Calculated properties

[v2-sregTM] Rb2PdAgF6 in No. 139, neutral interstitial Ag, 30-atom simulation cell: density of states within about 0.4 eV of the Fermi level = 0.206 states/eV per atom
[PBEsol+DMFT] beta-bismuth ferrite (remark: not the ground state): largest lasting moment of a d shell in the paramagnet = 4.695 μB, largest instantaneous moment of a d shell = 4.723 μB
[DFT-r2SCAN] WRh3 in No. 139, (100)-oriented surface, thickness t = 5.7 Å: work function = 4.8 eV
[DFT-r2SCAN] Sc4Zn in I4/mmm: lattice constant a = 3.275 Å, lattice constant c = 21.08 Å
[DFT-HSE06] Cd2Zn2SeTe3 in P-4m2, Bi substituting for Te (next to 4 Cd), 1 in 12 (remark: doubtful): computed widest gap near the Fermi level = 0.554 eV, net spin moment of the cell = 1 μB
[DFT-PBEsol] PdAu9Ag2 in No. 123, Pt on the Au site (site 3 of 4), substituted fraction x = 1/36: substitution energy = 0.2 eV
[DFT-PBEsol] WMoGe2Si2 in Amm2, (010) surface, 6.9 Å film: surface energy = 2.2 J/m²
[MACE-MPA-0 (machine-learned potential)] TaSSe, Br on the S site in a sheet, substituted fraction x = 1/12: substitution energy = 0.1 eV
[r2SCAN-L] Ti6PdIn in No. 200, Au on the Pd site, substituted fraction x = 1/4: density of states within about 0.4 eV of the Fermi level = 1.243 states/eV per atom
[AM05] ordered In0.75Ga0.25S in No. 6, neutral vacancy on the In sublattice (site 1 of 3), 32-atom simulation cell: net spin moment of the cell = 0.998 μB, largest spin moment on one atom = 0.318 μB
[DFT-r2SCAN] RbCuTe3 in C2/c: volume = 33 Å³ per atom
[SevenNet-0 (machine-learned potential)] Zn3Cd5SeTe7 in Pmm2: shear modulus (Hill average) = 11.06 GPa, Young's modulus (Hill average) = 30.15 GPa, highest zone-centre vibration of the computed cell = 169.1 cm⁻¹, energy of mixing from Zn8SeTe7 and Cd8SeTe7 in the Pmm2 structure = 7.057 meV/atom, Poisson's ratio (Hill average) = 0.363, longitudinal speed of sound in a polycrystal = 3.067 km/s
[LDA+U] wolframite-type magnesium molybdate, Zr on the Mo site, 25% Zr substitution: net spin moment of the cell = 1.999 μB, largest spin moment on one atom = 0.519 μB
[PET-OMAD-S (machine-learned potential)] Pt3Pd4Au in C2/m, neutral Au-on-Pt antisite (next to 8 Pd and 4 Pt), 32-atom cell, from the pure elements: formation energy = 0.1 eV
[DFT-PBEsol] Pd5Ni in No. 155: elastic constant C13 = 146.9 GPa, elastic constant C33 = 306.9 GPa, elastic constant C44 = 39.78 GPa, largest spin moment on one atom = 0.976 μB, Poisson's ratio (Hill average) = 0.374, longitudinal speed of sound in a polycrystal = 4.873 km/s
[SOGGA] ordered Ca2NCl0.5I0.5 in No. 166, (11-20)-oriented surface, thickness t = 3.7 Å (remark: doubtful: it includes the strain energy of another functional's geometry): surface energy = 0.6 J/m²